| Crystal | Symmetry | Case | Method | Remark | Result |
|---|---|---|---|---|---|
| WMo3S4Te4 | P-6m2 | neutral S-on-Te antisite (site 2 of 2), 48-atom cell, from the pure elements | rVV10 | - | formation energy -1.5 eV |
| ZnCoBa$_{2}$N | P4/mmm, #123 | Ir$_{\mathrm{Co}}$, 1 in 6 | DFT (PBEsol) | - | substitution energy -0.5 eV |
| CuBC4N4 | P-43m | - | optB88-vdW | - | computed widest gap near the Fermi level 3.433 eV; computed gap between filled and empty levels 3.433 eV |
| Ag$_{2}$Au$_{4}$Ca | I4/mmm, #139 | neutral v$_{\mathrm{Au}}$, 28-atom cell | DFT (r2SCAN) | - | mean outward shift of the defect site's first shell of neighbours -0.041 Å; largest shift of a host atom 0.126 Å |
| ordered Zr$_{2}$CTe$_{0.5}$Se$_{0.5}$ | P$\bar{6}$m2, #187 | Hf$_{\mathrm{Zr}}$ (site 1 of 2), 1 in 16 | hybrid DFT (HSE06) | - | substitution energy 0.2 eV |
| PdTiGe | P$\bar{6}$m2, #187 | neutral Ti$_{\mathrm{Pd}}$, 36-atom cell, from the pure elements | revTPSS | doubtful: it includes the strain energy of another functional's geometry | formation energy 1.2 eV |
| Ru$_{5}$Ti$_{4}$Si | P4/mmm, #123 | neutral v$_{\mathrm{Ru}}$ (site 1 of 3), 40-atom cell | DFT (r2SCAN) | - | mean outward shift of the defect site's first shell of neighbours -0.050 Å; largest shift of a host atom 0.050 Å |
| SrPF | Cmcm, #63 | - | r2SCAN+D3(BJ) | - | density of states within about 0.4 eV of the Fermi level 0.140 states/eV per atom |
| ordered W$_{0.6}$Mo$_{0.4}$Ge$_{0.2}$Si$_{1.8}$ | Fmm2, #42 | neutral v$_{\mathrm{W}}$ (next to 10 Si), 45-atom cell | DFT (r2SCAN) | - | density of states within about 0.4 eV of the Fermi level 0.123 states/eV per atom |
| MoPt4 | I4/mmm | - | hybrid DFT (HSE06) | - | density of states within about 0.2 eV of the Fermi level 0.643 states/eV per atom |
| Au$_{15}$Pt | P$\bar{6}$m2, #187 | Zn$_{\mathrm{Au}}$ (site 2 of 5), 2.22% Zn | DFT (r2SCAN) | - | lattice constant a 5.760 Å; lattice constant c 9.660 Å; mean distance from the doped site to its 12 nearest neighbours 2.865 Å; change in volume per atom -0.453 % |
| NiAsO$_{4}$ | I4$_{1}$md, #109 | (110) facet, 13.2 Å film | DFT (r2SCAN) | - | mean distance to the nearest neighbour 1.802 Å; distance between the film's outermost nuclei 12.92 Å; shortest distance between two atoms 1.720 Å |